La-Zn-Ga compound La$_2$Zn$_3$Ga$_2$ (C2/m, No. 12); DFT-PBEsol; electronic density of states near the Fermi level (within about 0.4 eV) 0.609 states/eV per atom; arithmetic mean of the Voigt and Reuss shear moduli 30.56 GPa; polycrystalline Young's modulus (Hill) 79.36 GPa; Poisson's ratio (Hill) 0.298; v$_L$ (polycrystal) 3.889 km s⁻¹; transverse acoustic velocity v$_T$ in polycrystalline form 2.084 km s⁻¹